crystal & symmetry & method & shear modulus [GPa] & Young's modulus [GPa] & Poisson ratio & density [g/cm³] & hydrostatic bulk modulus [GPa] & universal anisotropy index \\
\hline
GaRhF6 & R-3 & r²SCAN & 43.2 & 102 & 0.18 & 5.13 & 50.0 & 3.0 \\